HSE06 predicts that S on As's site next to a vacancy of As in zinc-blende GaAs (F-43m) (remark: the host may rearrange around S_As–v_As(0); S_As–v_As can rearrange into a lower defect; v_As can rearrange into a lower defect) has a pairing energy ((S_{As}-v_{As})⁰ formed from S_{As}¹⁺ + v_{As}¹⁻, positive means attraction) of 0.56 eV.
r2SCAN predicts that ZnNdAsO (101) (P4/nmm) (top layer Nd, then ZnO) (remark: 4f levels left out) has a mean in-plane tensile surface stress of 0.5 N/m.
HSE06 gives a N vacancy defect in BeZnGe2N4 (I-4) a (1+/0) thermodynamic transition level above the valence band edge of 2.58 eV, a donor ionization energy (1+/0) of 1.24 eV, an acceptor ionization energy (0/1−) of 3.18 eV and a (0/1−) thermodynamic transition level below the conduction band edge of 0.64 eV.
r2SCAN predicts that Al2MgCa2Si3O12 (100) (P-1) (top layer 2 O, then MgAlO2) has a computed electronic band gap of the surface of 4.94 eV.
r2SCAN gives CuCaP2O7 (100) (P2_1/c) (top layer Ca, then O) an atom-projected moment m of the Cu atoms closest to the surface of 0.69 Bohr magnetons.
r2SCAN gives the random-alloy phase of (CoxFe1−x)2MnAl (x = 0.75) (Fm-3m) an atomic volume of 11.9 Å^3/atom.
HSE06 predicts that a pair made of N on the Se site and Nb on the W site in 2H-tungsten diselenide (P6_3/mmc) (remark: shallow levels aren't counted) has a highest stable charge state q_max of 0 e and a min. stable charge state of -2 e.
r2SCAN with HSE06 band edges gives P on the Si site in MgNa2Si5O12 (P2/c) (Wyckoff site 4g, x = 0.2, y = 0.34, z = 0.46) a (1+/1−) thermodynamic transition level above the valence band edge of 5.64 eV and a (1+/1−) thermodynamic transition level below the conduction band edge of 1.36 eV.